polar orthorhombic (Pca21) Hf0.5Zr0.5O2 with Sc on 6.25% of the cation sites and compensating vacancies on 1.56% of the O sites ((111) film at -1% biaxial strain, one quasi-random Hf15Zr15Sc2O63 cell, uniform polarization reversal with the polar and spacer layers swapping roles) was studied in DFT (LDA) (remark: not checked against measurements), where its ferroelectric switching barrier equals 49.8 meV per formula unit, its energy of the switched state relative to the initial state, with the dopant sites unchanged equals 17.6 meV per formula unit and its ½ΔP on switching, c-axis component equals 54.7 μC/cm². orthorhombic Pca2_1 Hf0.5Zr0.5O2:Y (6.25% of cation sites) with compensating vacancies on 1.56% and additional uncompensated vacancies on 3.12% of the O sites (stress-free, one quasi-random Hf15Zr15Y2O61 cell, uniform polarization reversal with oxygen crossing the cation planes, through Pbcm) was studied in DFT-r2SCAN (remark: not checked against measurements), where its ferroelectric switching barrier equals 158.2 meV per formula unit, its energy of the switched state relative to the initial state, with the dopant sites unchanged equals 16.8 meV per formula unit and its ½ΔP on switching, c-axis component equals 67.7 μC/cm². HfO2 in the polar orthorhombic Pca2_1 structure doped with Sn at 3.12% of cation sites and containing uncompensated O vacancies at 3.12% of O sites (stress-free, one quasi-random Hf31SnO62 cell, uniform polarization reversal with the polar and spacer layers swapping roles) was studied in DFT-r2SCAN (remark: not checked against measurements; another path to the same state is lower), where its ferroelectric switching barrier equals 62.5 meV per formula unit. Within r²SCAN+rVV10, wurtzite-structure GaN ((0001) film at +3% biaxial strain, uniform polarization reversal through the layered hexagonal structure) (remark: not checked against measurements) is found to have a ferroelectric switching barrier of 440.9 meV per formula unit. polar orthorhombic (Pca21) HfO2 with Ca on 3.12% of the cation sites and compensating vacancies on 1.56% of the O sites ((111) film at -3% biaxial strain, one quasi-random Hf31CaO63 cell, uniform polarization reversal with oxygen crossing the cation planes, through Pbcm) was studied in DFT-PBEsol (remark: not checked against measurements), where its ferroelectric switching barrier equals 138.3 meV per formula unit, its energy of the switched state relative to the initial state, with the dopant sites unchanged equals 0.8 meV per formula unit and its ½ΔP on switching, c-axis component equals 64.8 μC/cm². Within DFT-PBEsol, Y-substituted wurtzite GaN (33.3% cation-site substitution) ((0001) film at +1% biaxial strain, one quasi-random Ga32Y16N48 cell, uniform polarization reversal through the layered hexagonal structure) (remark: not checked against measurements) is found to have a ferroelectric switching barrier of 267.3 meV per formula unit and an energy of the switched state relative to the initial state, with the dopant sites unchanged of 0.0 meV per formula unit. polar orthorhombic (Pca21) ZrO2 with Sc on 12.5% of the cation sites and Nb on 12.5% of the cation sites (stress-free, one quasi-random Zr24Sc4Nb4O64 cell, uniform polarization reversal through the tetragonal structure) was studied in DFT-r2SCAN (remark: not checked against measurements), where its ferroelectric switching barrier equals 37.2 meV per formula unit, its energy of the switched state relative to the initial state, with the dopant sites unchanged equals -0.5 meV per formula unit and its ½ΔP on switching, c-axis component equals 52.0 μC/cm². Lu-substituted wurtzite AlN (16.7% cation-site substitution) ((0001) film at +1% biaxial strain, one quasi-random Al40Lu8N48 cell, uniform polarization reversal through the layered hexagonal structure) was studied in DFT-PBEsol (remark: not checked against measurements), where its ferroelectric switching barrier equals 273.2 meV per formula unit, its energy of the switched state relative to the initial state, with the dopant sites unchanged equals 2.0 meV per formula unit and its ½ΔP on switching, c-axis component equals 115.2 μC/cm².